* Ba2MgO3 (barium magnesium oxide) in Immm: rigid-ion Morse (force field) volume 16.8 Å³ per atom
* calcium magnesium silicide (CaMgSi) in F-43m: TPSS formation energy -0.36 eV per atom